Calculated properties

## LaNiIrSn2 (P4/nmm)
r²SCAN results
Drude plasma frequency: 3.70 eV
√⟨v_F²⟩: 5.01 ×10⁵ m/s
product of resistivity and mean free path: 18.8 ×10⁻¹⁶ Ω m²
minimum plasma frequency: 2.85 eV
largest principal plasma frequency: 4.06 eV
resistivity scaling figure of merit ρλ for the best axis: 15.7 ×10⁻¹⁶ Ω m²

## Hf2TaRu5B2 (P4/mbm)
r²SCAN results
Drude plasma frequency: 2.70 eV
√⟨v_F²⟩: 3.57 ×10⁵ m/s
product of resistivity and mean free path: 25.7 ×10⁻¹⁶ Ω m²
minimum plasma frequency: 2.64 eV
largest principal plasma frequency: 2.82 eV
resistivity scaling figure of merit ρλ for the best axis: 21.6 ×10⁻¹⁶ Ω m²

## SrTa4S8 (P-1)
r2SCAN+rVV10 results
Drude plasma frequency: 2.35 eV
√⟨v_F²⟩: 3.44 ×10⁵ m/s
product of resistivity and mean free path: 32.0 ×10⁻¹⁶ Ω m²
minimum plasma frequency: 0.36 eV
largest principal plasma frequency: 3.22 eV
resistivity scaling figure of merit ρλ for the best axis: 17.4 ×10⁻¹⁶ Ω m²

## RuIrZn6 (Pmm2)
r²SCAN results
Drude plasma frequency: 3.73 eV
√⟨v_F²⟩: 4.99 ×10⁵ m/s
product of resistivity and mean free path: 18.8 ×10⁻¹⁶ Ω m²
minimum plasma frequency: 2.99 eV
largest principal plasma frequency: 4.39 eV
resistivity scaling figure of merit ρλ for the best axis: 15.1 ×10⁻¹⁶ Ω m²

## NdAl2Ge2 (P-3m1)
r²SCAN results
Drude plasma frequency: 4.64 eV
√⟨v_F²⟩: 7.75 ×10⁵ m/s
product of resistivity and mean free path: 18.5 ×10⁻¹⁶ Ω m²
minimum plasma frequency: 2.05 eV
largest principal plasma frequency: 5.50 eV
resistivity scaling figure of merit ρλ for the best axis: 13.4 ×10⁻¹⁶ Ω m²

## Y3Pd7Ag2 (R-3m)
r²SCAN results
Drude plasma frequency: 3.06 eV
√⟨v_F²⟩: 4.06 ×10⁵ m/s
product of resistivity and mean free path: 23.1 ×10⁻¹⁶ Ω m²
minimum plasma frequency: 2.89 eV
largest principal plasma frequency: 3.37 eV
resistivity scaling figure of merit ρλ for the best axis: 18.9 ×10⁻¹⁶ Ω m²

## SrZnGa3 (I-4m2)
r²SCAN results
Drude plasma frequency: 4.97 eV
√⟨v_F²⟩: 8.81 ×10⁵ m/s
product of resistivity and mean free path: 18.6 ×10⁻¹⁶ Ω m²
minimum plasma frequency: 3.57 eV
largest principal plasma frequency: 5.54 eV
resistivity scaling figure of merit ρλ for the best axis: 15.7 ×10⁻¹⁶ Ω m²

## χ-phase Hf5Re24
r²SCAN results
Drude plasma frequency: 1.74 eV
√⟨v_F²⟩: 1.52 ×10⁵ m/s
product of resistivity and mean free path: 26.6 ×10⁻¹⁶ Ω m²